crystal  theory  remark  diffusion barrier of the Al_IrV_Ir pair along [310] [eV]  diffusion barrier of the Al_IrV_Ir pair along [-130] [eV]  Al interstitial(cy) migration barrier along [310] [eV]  Al interstitial(cy) migration barrier along [-130] [eV]
intergranular diffusion of Al along the Σ5 (001) twist grain boundary of fcc Ir  r2SCAN  this method missed its lab check  1.15  1.18  1.34  1.31